Calculated properties

Within r²SCAN+SOC, an Y_{Na} center in Th₃Na (space group Pm3̄m, #221) (on 1 of 8 sublattice sites) is found to have a DOS near EF (about ±0.4 eV) of 1.345 states/eV per atom.
A neutral Vac_{Ta} center in Ta₂HfGe₆ (space group C222, #21) (36-atom supercell) was studied in LDA, where its DOS near EF (about ±0.4 eV) equals 0.315 states/eV per atom.